DFT results

Q: What does r2SCAN ΔSCF on r2SCAN+rVV10 geometries give for a Mo atom (in ClMo; bonded to Cl, and to 4 Mo of the surface) of reacted MoCl5 (split into ClMo (on Mo) and 4 × Cl (on Mo)) on clean Mo(110) (adsorption density 0.89 nm⁻²) (remark: its lab check passed, but had no case like this; other products may be lower; less sure for a transition metal in a compound)?
A: The E_B(Mo 3d5/2) (E_F = 0, calibrated to one experimental line) is 227.36 eV, the Mo 3d5/2 relative binding energy (substrate line set to zero) is -0.53 eV, the Mo 3d5/2 XPS shift due to initial-state effects, measured from the substrate's own peak is -0.40 eV and the final-state (screening) contribution to the Mo 3d5/2 binding energy shift from the substrate line is -0.13 eV.